| formula | space group | system | method | ionisation energy [eV] |
|---|---|---|---|---|
| Ba3 Bi2 O8 | R-3m | (11-23)-oriented surface | r²SCAN | 5.9 |
| Ba2 Br1 In1 O3 | P4/nmm | (001)-oriented surface | r²SCAN | 6.4 |
| Cd1 Ga4 P4 S1 | R3m | (11-20)-oriented surface | r²SCAN | 5.6 |
| Ba3 O7 Sr4 | Immm | (107)-oriented surface | r²SCAN | 3.3 |
| Ga2 Se2 Sr1 Te2 | Cccm | (011)-oriented surface | r2SCAN+rVV10 | 5.9 |
| mercuric fluorosilicate | R-3 | (01-12)-oriented surface | r2SCAN+rVV10 | 9.8 |
| Ba4 La1 N1 O4 | I4 | (130)-oriented surface | r²SCAN | 1.9 |
| Na2 S3 Zr1 | C2/m | (10-1)-oriented surface | r²SCAN | 5.5 |
| N3 Ta1 Ti1 | Pnma | (100)-oriented surface | r²SCAN | 6.0 |
| zincblende magnesium selenide | F-43m | (110)-oriented surface | r²SCAN | 6.5 |
| Al27 As18 Cu9 Se17 Te1 | Pmm2 | (100)-oriented surface | r²SCAN | 4.8 |
| SrMg2Ga2N4 | P4/m | (120) surface | r²SCAN | 3.0 |
| Br1 I2 Rb3 | Immm | (010)-oriented surface | r2SCAN+rVV10 | 5.8 |
| Na2Pb2S3 | R-3m | (0001) surface | r2SCAN+rVV10 | 3.1 |
| O3 Rb4 Sn1 | Pbca | (010)-oriented surface | r2SCAN+rVV10 | 1.6 |
| PbSeO4 | P21/c | (011) surface | r2SCAN+rVV10 | 7.8 |